DFT results

## cubic BaAu4Bi [F-43m]
r2SCAN results
density of states within about 0.4 eV of the Fermi energy: 0.303 states/eV per atom

## Ti3AgCu4 [Pmm2], Ni substituting for Ag, 1 in 4
HSE06 results
remark: doubtful: it includes the strain energy of another functional's geometry
ΔE_sub: -0.5 eV